Simulation summary

tin silicide Sn3Si7 (space group R3m) by PBEsol -> DOS near E_F (about ±0.2 eV) 0.075 states/eV per atom
scandium aluminum nitride ScAl4N5 (space group I4/m) by r2SCAN -> cell volume per atom 8.9 Å³/atom
K2CaSnO4 (space group P2/m) by optB88-vdW (remark: doubtful) -> orientationally averaged effective hole mass (harmonic average) 1.298 m_0
intermetallic TiWPtAl3 (space group Amm2) by LDA -> DOS near E_F (about ±0.2 eV) 0.368 states/eV per atom
Ca2LaNi (space group P4mm) by PET-OMat-S (machine-learned potential) -> lowest optical phonon frequency at Γ (imaginary shown as negative) 58.03 1/cm
intermetallic MoAgNi2 (space group I-4m2), on the lattice of MoRuNi2 by HSE06 -> theoretical band gap E_g 0.00 eV
O3-NaCoO2 (space group R-3m), +2% biaxial strain in the (0001) plane by PET-MAD-S 1.6+D3(BJ) (machine-learned potential) -> cell volume per atom 9.4 Å³/atom
niobium chromium nitride NbCrN (space group P4/nmm), +2% uniaxial strain along [001], other dimensions held by r2SCAN+SOC -> DOS near E_F (about ±0.2 eV) 0.361 states/eV per atom, strain-induced change in total energy 6.499 meV atom⁻¹, uniaxial stress (+ tensile, − compressive) 8.938 GPa
intermetallic TiNi5 (space group Cmmm) by PET-OMat-S (machine-learned potential) -> polycrystalline shear modulus in the Voigt-Reuss-Hill approximation 82.31 GPa, VRH-averaged elastic modulus E 216.2 GPa, ν_VRH 0.313, longitudinal wave speed c_L in a polycrystal 6.037 km/s, polycrystalline transverse sound velocity 3.149 km/s, Debye temperature from elastic constants 466.3 K
Cs3TaS2Se2 (space group Fmm2), +2% biaxial strain in the (001) plane, other dimensions held by MACE-MPA-0 (machine-learned potential) -> lowest optical phonon frequency at Γ (imaginary shown as negative) 26.99 1/cm
Y2In2Se5S (space group Cm), -3% uniaxial strain along [001] by HSE06+D3(BJ) -> theoretical band gap E_g 1.34 eV
calcium gallium selenide CaGa2Se4 (space group P-42m) by PET-OMAD-S+D3(BJ) (machine-learned potential) (remark: without LO-TO splitting) -> top zone-centre optical mode 280 1/cm
W4Mo3 (space group R-3m) by WC -> DOS near E_F (about ±0.2 eV) 0.512 states/eV per atom
ScGaAl3N5 (space group Imm2) by r2SCAN -> ΔE_f -1.41 eV atom⁻¹
AlGa3Se4Te2 (space group Cm) by PBEsol -> cell volume per atom 26.8 Å³/atom
potassium indium silver fluoride KInAg2F4 (space group Pm) by PET-MAD-S 1.6 (machine-learned potential) -> cell volume per atom 16.4 Å³/atom